amorphous InGaZnO$_{4}$ (a-InGaZnO$_{4}$), 12 O atoms (those within 4 Å of the defect) at interstitial H (charge -1; as H on metal; nearest metals In at 1.9 Å, Ga at 2.0 Å, Zn at 2.6 Å, Ga at 3.1 Å and Zn at 3.4 Å) / r²SCAN (remark: not checked against measurements; a learned potential made the glass; usually not the lowest form at this charge; without the cell's charged background, about 0.2 eV higher per unit of positive charge) / average O 1s XPS binding-energy shift (initial-state approximation, referenced to the same atoms without the defect) -0.11 eV